Computed values

crystal, space group, case, method, remark, result
rhombohedral ordered Sr₁.₅Ca₀.₅Rh₃Mg, R3m, -, rev-vdW-DF2, doubtful: it includes the strain energy of another functional's geometry, Ca₂Rh₃Mg–Sr₂Rh₃Mg mixing energy (R-3m endmembers as reference) 4.888 meV/atom
cubic ScPdCuSn, F-43m, -, PBEsol, -, E_f -0.66 eV/atom
rhombohedral CdAlPSe, R3m, -, HSE06, -, electron effective mass m* 0.15 m₀
MnFeZn4, P4/mmm, -0.8% uniaxial strain along [100], PBEsol, -, electronic density of states near the Fermi level (within about 0.2 eV) 0.473 states/eV per atom; spin polarization near EF -14.50 %; highest spin moment of any atom 2.662 μ_B; strain energy 0.398 meV/atom; uniaxial stress (tension positive) -1.249 GPa
orthorhombic ordered Cs₀.₅Rb₀.₅HPo, Amm2, -, WC, -, calculated VBM–CBM gap 0.00 eV
anti-ThCr2Si2-type Gd₂BiO₂, -, "+1% strain along [001], no Poisson relaxation", MACE-MPA-0 (machine-learned potential), -, strain energy 0.516 meV/atom; uniaxial stress (tension positive) 0.755 GPa
orthorhombic Cs₂PdSe₂, Immm, in the unit cell of Cs₂PdS₂, r²SCAN, -, "lowest zone-center optical phonon frequency (negative if imaginary) 37.27 cm⁻¹; relative permittivity εr (electronic contribution, averaged over directions) 6.063; mean long-wavelength refractive index 2.462"
hexagonal Ba₂PdAuP₂, P-6m2, -, PBEsol, "doubtful: the average over energy may be far from the value at the Fermi level itself, and can even change the other way", electronic density of states near the Fermi level (within about 0.2 eV) 0.216 states/eV per atom
tetragonal In₂Te₅, I4/m, (001) plane strained biaxially by -3%, PBEsol, doubtful, static relative permittivity 28.1
Cs2SrF4, I4/mmm, "+1% biaxial strain in the (001) plane, other dimensions held", HSE06, -, "calculated Eg^dir 7.556 eV; strain energy 1.112 meV/atom; average in-plane normal stress (+ tensile, − compressive) 0.713 GPa"
monoclinic CsBiSeS, Cm, -, r2SCAN+D4, -, electron effective mass m* 0.23 m₀
orthorhombic Ta₃W₅, Cmmm, -, AM05, -, electronic density of states near the Fermi level (within about 0.2 eV) 0.461 states/eV per atom
tetragonal HfZr₂Al, P4/mmm, -, PBEsol, doubtful, ⟨vF⟩ 3.053 10⁵ m/s
rhombohedral Cs₃Ga₃Sb₂AsH₃, R3, -, r²SCAN, -, volume per atom 27.1 Å3/atom
orthorhombic Al₆As₅Sb, Pmm2, -, PBEsol, doubtful, "relative permittivity εr (electronic contribution, averaged over directions) 10.04; average lattice thermal conductivity at 300 K 34.89 W/(m K); average κL at 300 K (isotopically pure) 35.13 W/(m K); mean long-wavelength refractive index 3.169"
trigonal CsKSbH, P3m1, -, B1WC, without LO-TO splitting, ω_max(Γ) 1679 cm⁻¹